Simulation summary

When LaZnN [P42/mmc] (on the lattice of LaNiN) is calculated with rSCAN, the average DOS within approximately ±0.2 eV of the Fermi level is 0.653 states/eV per atom.

We ran MN15-L on ZrMg<sub>2</sub>N<sub>2</sub> [P-3m1] (ε_[0001] = -1%, uniaxial) and found that its average DOS within approximately ±0.2 eV of the Fermi level is 0.230 states/eV per atom.

When Mn<sub>4</sub>ZrTa [F-43m] is calculated with DFT (LDA), the average DOS within approximately ±0.2 eV of the Fermi level is 1.507 states/eV per atom, the spin polarisation in the vicinity of the Fermi level is 0.32 % and the maximum local spin moment is 0.518 Bohr magnetons.

We ran DFT-PBEsol on Au<sub>2</sub>TeS [Cmc2<sub>1</sub>, no. 36] and found that its average DOS within approximately ±0.2 eV of the Fermi level is 0.264 states/eV per atom.

We ran MN15-L on Au<sub>2</sub>Y<sub>2</sub>Te [P-6m2] and found that its average DOS within approximately ±0.2 eV of the Fermi level is 1.068 states/eV per atom.

We ran DFT-PBEsol on In<sub>2</sub>Pt [Fm-3m] and found that its average DOS within approximately ±0.2 eV of the Fermi level is 0.377 states/eV per atom and its average electron speed at the Fermi level is 11.43 10⁵ m/s.

When NbIr [P4/mmm] (+1.6% biaxial strain in the (110) plane, other dimensions held) is calculated with vdW-DF-cx, the average DOS within approximately ±0.2 eV of the Fermi level is 0.863 states/eV per atom, the average electron speed at the Fermi level is 5.948 10⁵ m/s, the strain-induced change in total energy is 14.70 meV per atom and the mean in-plane normal stress in the tension-positive convention is 9.131 GPa.

When ScPtAg2 [P4/mmm] (at 10 GPa) is calculated with DFT-HSE06, the average DOS within approximately ±0.2 eV of the Fermi level is 0.486 states/eV per atom and the average electron speed at the Fermi level is 5.658 10⁵ m/s.

When gallium(III) phosphide [P6<sub>3</sub>/mmc] is calculated with DFT-PBEsol, the average DOS within approximately ±0.2 eV of the Fermi level is 0.365 states/eV per atom, the average electron speed at the Fermi level is 7.729 10⁵ m/s and the energy relative to zinc blende is 382.8 meV per atom.

When HfZrRu2Sb2 [P-4m2] (+2.4% uniaxial strain along [110]) is calculated with rVV10, the average DOS within approximately ±0.2 eV of the Fermi level is 1.375 states/eV per atom, the strain-induced change in total energy is 4.745 meV per atom and the axial stress under uniaxial loading (tensile positive) is 2.892 GPa.

When ZnNbTi<sub>2</sub> [I4/mmm] is calculated with r2SCAN+SOC, the average DOS within approximately ±0.2 eV of the Fermi level is 0.999 states/eV per atom and the average electron speed at the Fermi level is 2.840 10⁵ m/s.

When Nb<sub>2</sub>Zr<sub>2</sub>CO<sub>3</sub> [Cmmm] (using the Zr<sub>2</sub>Nb<sub>2</sub>CN<sub>3</sub> cell parameters) is calculated with DFT-r2SCAN, the average DOS within approximately ±0.2 eV of the Fermi level is 0.437 states/eV per atom.